Co (P63/mmc), (0001) cleavage with Mg replacing Co atoms at the fracture plane, 1 Mg per 4 primitive in-plane unit cells (planar density 4.78 × 10¹⁴ cm⁻²), electrically neutral cell, fracture plane between layers initially 1.98 Å apart; GGA-PBEsol; largest atomic magnetic moment (at a rigid opening of 2.2 Å): 1.78 μB; largest atomic magnetic moment (rigidly separated, far apart): 1.78 μB